## monoclinic NbAl$_{8}$ [C2/m, no. 12], pair arrangement: intermediate
CHGNet 0.3.0 (machine-learned potential) results
remark: doubtful: the cell, or its vacuum, may be too small for this result
binding energy E$_{b}$ of the defect pair (negative for attraction): 0.343 eV

## θ-Al$_{2}$Cu, Nb$_{\mathrm{Cu}}$ defect, dopant: Nb, 25%
vdW-DF2 results
average DOS within approximately ±0.4 eV of the Fermi level: 0.412 states/eV per atom

## tetragonal AuHf (001) surface [P4/nmm, no. 129], thickness t = 18.8 Å
DFT-r2SCAN results
workfunction: 4.1 eV

## rhombohedral Sr$_{3}$ZnPtO$_{6}$ [R$\bar{3}$c, no. 167], Cd$_{\mathrm{Zn}}$ defect, on 1 of 4 sublattice sites
DFT-HSE06 results
ΔE$_{sub}$: 0.7 eV

## orthorhombic scandium monogermanide (001) surface [Pnma, no. 62], thickness t = 5.4 Å
WC results
workfunction: 3.2 eV

## La2NiTiO6 [P21/c], (010) surface, 8.3 Å film
PBEsol+DMFT results
maximum long-time d-shell magnetic moment in the paramagnetic phase: 1.856 Bohr magnetons
highest instantaneous on-site magnetic moment of the d electrons: 1.902 Bohr magnetons

## rhombohedral Fe$_{6}$Co [R$\bar{3}$, no. 148]
EAM (force field) results
Voigt–Reuss–Hill shear modulus: 77.78 GPa
Hill-averaged Young's modulus: 203.4 GPa
elastic constant C$_{11}$: 310.4 GPa
elastic constant C$_{12}$: 122.0 GPa
elastic constant C$_{13}$: 95.05 GPa
elastic constant C$_{33}$: 340.1 GPa

## tetragonal PdAu$_{4}$Ag$_{3}$ (100) surface [I4/mmm, no. 139], thickness t = 6.1 Å
DFT-r2SCAN results
average nearest-neighbor distance: 2.845 Å
vertical distance between the film's topmost and bottommost nuclei: 4.142 Å
shortest interatomic contact: 2.814 Å

## orthorhombic MgV$_{4}$O$_{10}$ [Amm2, no. 38], Cr$_{\mathrm{V}}$ defect (8-fold site), dopant: Cr, 25%
DFT-PBEsol results
average DOS within approximately ±0.4 eV of the Fermi level: 0.246 states/eV per atom
spin polarization ratio near the Fermi energy: 35.66 %
total magnetization of the cell: 2.217 Bohr magnetons
max. atomic spin moment m$_{s}$: 0.632 Bohr magnetons

## VNi2Al [P4/mmm], (110) surface, 3.7 Å film
DFT (LDA) results
computed band gap E$_{g}$: 0.0 eV
measured: bulk VNi2Al (Heusler, Fm-3m): band gap 0 eV (a metal, no gap)

## Co2ZnSi [P4/mmm]
DFT (LDA) results
average DOS within approximately ±0.2 eV of the Fermi level: 0.542 states/eV per atom
mean carrier speed at the Fermi energy: 3.044 10⁵ m/s

## rhombohedral Ag$_{12}$In$_{6}$Sn [R$\bar{3}$, no. 148], Sn$_{\mathrm{Ag}}$ (q = 0) defect (10-fold site), 38-atom supercell, referenced to the pure elements
DFT-HSE06 results
remark: doubtful: it includes the strain energy of another functional's geometry
ΔE$_{f}$: 0.2 eV

## orthorhombic CdZn$_{3}$Te$_{4}$ [Pmm2, no. 25]
DFT-r2SCAN results
electron effective mass: 0.11 m0

## trigonal RhPt$_{2}$Ga$_{2}$ [P$\bar{3}$m1, no. 164]
DFT-PBEsol results
elastic constant C$_{33}$: 290.6 GPa
elastic constant C$_{44}$: 60.69 GPa
isotropic Poisson ratio (VRH): 0.343
longitudinal acoustic velocity (polycrystalline average): 4.507 km s⁻¹
shear sound speed (polycrystalline): 2.203 km s⁻¹
θ$_{D}$ from elastic constants: 297.1 K

## cubic cadmium selenide [Fm$\bar{3}$m, no. 225], Sb$_{\mathrm{Se}}$ defect, on 1 of 27 sublattice sites
PET-OMAD-S+D3(BJ) (machine-learned potential) results
ΔE$_{sub}$: 1.8 eV

## VNi3Se4 [P-43m], neutral Ni-on-V antisite, 32-atom cell, from the pure elements
r2SCAN+rVV10 results
ΔE$_{f}$: 1.7 eV

## cubic TaCo$_{4}$Cu [F$\bar{4}$3m, no. 216]
DFT-r2SCAN results
a: 6.616 Å

## monoclinic In$_{2}$GaP$_{2}$Sb [Cm, no. 8], Zn$_{\mathrm{In}}$ defect (next to 3 P and 1 Sb), on 1 of 12 sublattice sites
DFT-r2SCAN results
ΔE$_{sub}$: 0.2 eV

## tetragonal TbNiSb$_{2}$ [P4/nmm, no. 129]
MACE-MPA-0 (machine-learned potential) results
average volume per atom: 23 Å³/atom

## Pb4Cd2O4Br3Cl [P1]
rVV10 results
highest Gamma-point phonon wavenumber of the calculated cell: 451.9 cm⁻¹
enthalpy of mixing ΔH$_{mix}$ from the C2/m end members Pb$_{2}$CdO$_{2}$Cl$_{2}$ and Pb$_{2}$CdO$_{2}$Br$_{2}$: 1.641 meV/atom

## trigonal Sr$_{2}$Ag$_{3}$In$_{6}$ [P31m, no. 157], V$_{\mathrm{In}}$ (q = 0) defect (10-fold site), 33-atom supercell, referenced to the pure elements
DFT-HSE06 results
remark: doubtful: it includes the strain energy of another functional's geometry
ΔE$_{f}$: 1.1 eV

## trigonal ZrW$_{2}$CrMo$_{2}$N$_{6}$ [P312, no. 149]
MS-PBEl results
average DOS within approximately ±0.4 eV of the Fermi level: 0.485 states/eV per atom

## Hf$_{2}$ZrS$_{4}$Se$_{2}$, V$_{\mathrm{Se}}$ (q = 0) defect (next to 1 Hf and 2 Zr) in a sheet, calculated in a cell of 27 atoms
DFT-r2SCAN results
workfunction: 4.9 eV

## monoclinic BaAgF$_{6}$ (010) surface [C2/m, no. 12], thickness t = 7.7 Å
DFT-r2SCAN results
workfunction: 8.0 eV